formula	system	theory	remark	desorption energy (E_des) of the gas-phase product [eV]	E_des (from the most stable adsorbed form found) [eV]
Ru(0001) with a terrace F coverage of 4.0 nm⁻²	etch step *RuO + *F → RuOF(g) (the Ru is an adatom, and takes F from the terrace), surface unit cell of 1.01 nm²	rev-vdW-DF2//r2SCAN+rVV10	not checked against measurements; a structure isn't fully relaxed; its electronic state is in doubt; the open-shell product is less sure	4.53	5.11